Simulation summary

At the r2SCAN meta-GGA level, bonattite (CuSO4·3H2O) shows a dE_g/dP of -6.7 meV/GPa, a calculated dE_g/d ln V of 0.29 eV, a calculated direct-gap volume deformation potential a_V of 0.26 eV, a d(log moment)/d(log volume) of 0.02 and a K of 43.0 GPa. At the r2SCAN meta-GGA level, Al2O3 (Pbcn) shows a dE_g/dP of 46.8 meV/GPa, a calculated dE_g/d ln V of -12.0 eV, a calculated direct-gap volume deformation potential a_V of -12.0 eV and a K of 256 GPa. As measured, Al2O3 (corundum, R-3c) has a bulk modulus of 257 GPa (isothermal). At the r²SCAN+U level, K2Fe(SO4)2·2H2O (P-1) shows a dE_g/dP of -5.0 meV/GPa, a calculated dE_g/d ln V of 0.16 eV, a calculated direct-gap volume deformation potential a_V of 0.13 eV, a d(log moment)/d(log volume) of 0.01 and a K of 32.5 GPa. At the r²SCAN+rVV10 level, stannite Ag2CdSnS4 shows a dE_g/dP of 19.0 meV/GPa, a calculated dE_g/d ln V of -1.16 eV, a calculated direct-gap volume deformation potential a_V of -1.16 eV and a K of 61.2 GPa. At the r2SCAN meta-GGA level, AgCrGeS3 (Cmcm) shows a dE_g/dP of -22.2 meV/GPa, a calculated dE_g/d ln V of 1.13 eV, a calculated direct-gap volume deformation potential a_V of 0.74 eV, a d(log moment)/d(log volume) of 0.22 and a K of 51.0 GPa. According to r²SCAN+U, β-Co2SiO4 has a dE_g/dP of -11.4 meV/GPa, a calculated dE_g/d ln V of 2.17 eV, a calculated direct-gap volume deformation potential a_V of 2.23 eV, a d(log moment)/d(log volume) of 0.05 and a K of 190 GPa. When Co2SiO4 (γ (spinel), Fd-3m) is measured, the bulk modulus is 219 GPa (298 K, K' fixed at 4.0). At the r²SCAN+rVV10 level, Ba2Cu2ZrSe5 (C2/m) shows a dE_g/dP of -38.9 meV/GPa, a calculated dE_g/d ln V of 2.07 eV, a calculated direct-gap volume deformation potential a_V of 1.55 eV and a K of 53.3 GPa. At the r²SCAN+rVV10 level, C26H30Co2N16O6 (P-1) shows a dE_g/dP of 7.5 meV/GPa, a calculated dE_g/d ln V of -0.12 eV, a calculated direct-gap volume deformation potential a_V of -0.29 eV, a d(log moment)/d(log volume) of -0.02 and a K of 16.1 GPa.